gaseous GaMe(NEt2), name: (diethylamido)(methyl)gallium by binary-encounter-Bethe (BEB) theory on G0W0 levels//ωB97X-D3(BJ) (remark: this method missed its lab check) → maximum total EI cross section 21.3 Å²
gaseous GaMe2Ph, name: dimethyl(phenyl)gallium by binary-encounter-Bethe (BEB) theory on Hartree-Fock orbitals with an ωB97M-V threshold (remark: this method missed its lab check) → maximum total EI cross section 21.4 Å²